Computed values

r2SCAN+rVV10//rev-vdW-DF2 run on reaction CH3CHCH2* → CH3CHCH* + H* on Al-terminated D023-ZrAl3(110) (remark: not checked against measurements) finished: energy of reaction with all species adsorbed separately = 0.01 eV
rev-vdW-DF2 run on the reaction SiHOCH(CH3)2* → CH3CH(CH3)O* + SiH* on Si/Ti-terminated Ti5Si3(0001) (remark: not checked against measurements; the program warned about an electronic state) finished: energy of reaction with all species adsorbed separately = -1.01 eV
RPBE//r2SCAN+rVV10 run on bare Ni(111), etch step ClF3(g) → Cl (on 3 Ni) + 3 F (each on 3 Ni) (ClF3 breaking its Cl-F bond), 0.83 nm² cell (remark: not checked against measurements) finished: energy change from the separated reactants to the product = -7.05 eV
r2SCAN on r2SCAN+rVV10 geometries run on organosilicate glass (SiCOH) with one methyl group to each Si (modelled as Si22C22O33H66), reaction Si-CH3 + H2S → Si-SH + CH4 of one molecule with one Si-CH3 bond, at one 1.84 Å bond picked as typical, with the attacked Si bonded to O at 1.62, O at 1.63, O at 1.63 and C at 1.84 Å, and the leaving C to 3 H and 1 Si at angles of 111°, 111° and 111° to the bond (remark: the same calculation in r2SCAN+rVV10 missed its lab check on reaction energies; the glass is a bond-switching model) finished: ΔE_r (free gas + empty glass → reacted glass + free gaseous byproduct, < 0 if favorable) = -0.62 eV